crystal, case, functional, remark, result
SiH3(NMe2) adsorbed on β-Si3N4(0001) with 6.0 OH and 6.0 NH per nm², "adsorbed without dissociation, 0.67/nm²", r²SCAN+rVV10, "the surface is metastable, as it has a lower form", net Bader charge on the adsorbate 0.10 e; vacuum level shift on adsorption -0.76 eV
RuCp2/Rh(111) (clean surface), "adsorbed without dissociation, 1.01/nm²", r²SCAN+rVV10, "partly dissociated, with a bond stretched by over 18%; at best metastable, as a reacted form is lower in r2SCAN+rVV10", net Bader charge on the adsorbate -0.02 e; work function change on adsorption -1.54 eV
SiBr adsorbed on Si/Ti-terminated C54-TiSi2(131) (axes a < b < c), -, rev-vdW-DF2, "some starts fell apart, so it may be short-lived", net Bader charge on the adsorbate -0.44 e; work function change on adsorption (one adsorbate per 1.11 nm²) 0.19 eV; highest harmonic wavenumber of the adsorbate 263 cm-1
AlH2(ads) on Ru(0001), -, rev-vdW-DF2, -, net Bader charge on the adsorbate 0.78 e; work function change on adsorption (one adsorbate per 1.02 nm²) 0.01 eV; highest harmonic wavenumber of the adsorbate 1881 cm-1